First-principles data

At the RPBE//r2SCAN+rVV10 level, the reaction Al(OiPr)3* → Al vacancy + Al(OiPr)3(g) at a top Al atom (originally bonded to 3 F and 3 O) on fluorinated α-Al2O3(0001), with 10.2 F per nm² (in a rebuilt form of the surface, 1.37 nm² cell) (remark: not checked against measurements; the surface has many rebuilt forms, and lower ones may exist) shows a desorption energy of the volatile etch product of 3.46 eV.

According to r2SCAN+rVV10, the reaction GaI2* + F* → GaFI2(g) at the added Ga atom (originally bonded to 6 F) on GaF<sub>3</sub>(01-12) plus one GaF<sub>3</sub> unit (2.01 nm² slab cell) (remark: not checked against measurements) has a desorption energy of the volatile etch product of 2.60 eV.

At the HSE06-D3(BJ)//r2SCAN+rVV10 level, the reaction CrCl3* → Cr vacancy + CrCl3(g) at a top Cr atom (originally bonded to 5 F) on CrF3(01-12) at its fivefold site (1.27 nm² cell) (remark: not checked against measurements; a state may be metastable; includes a rearrangement of the surface) shows a desorption energy of the volatile etch product of 4.06 eV.

At the HSE06-D3(BJ)//r2SCAN+rVV10 level, the reaction Ti(NMe2)2* + 2 F* → Ti vacancy + TiF2(NMe2)2(g) at a top Ti atom (originally bonded to 4 O and 2 F) on fluorinated anatase TiO2(101), with 10.3 F per nm² (1.16 nm² cell) (remark: not checked against measurements; a state may be metastable) shows a desorption energy of the volatile etch product of 4.04 eV.